First-principles data

The (100) surface of defect chalcopyrite ZnGa2S4 (space group I-4) (ending in half a plane of S over ZnGa2, from the bulk band edges) was studied in r²SCAN, where its conduction band minimum below the vacuum level equals 4.5 eV.